Simulation summary

| Formula | Space group | System | Functional | Remark | Isotropic ¹⁷O hyperfine constant A_iso [MHz] | Anisotropic ¹⁷O hyperfine coupling constant b (A∥ = a + 2b) [MHz] | CQ(¹⁷O) [MHz] | Integrated spin magnetization in the atom's Voronoi volume [electrons] |
|---|---|---|---|---|---|---|---|---|
| monoclinic HfO₂ | P2₁/c | lead replacing hafnium (Pb(Hf)), charge -1, spin 1/2, about C1 symmetry, nucleus: O with 3 Hf at 2.12 to 2.21 Å and 1 Pb at 2.40 Å, 2.4 Å from the atom with the most spin | DD-PBE0 on HSE06 geometries | this charge is never the stable one | -31.9 | -10.2 | -0.67 | 0.068 |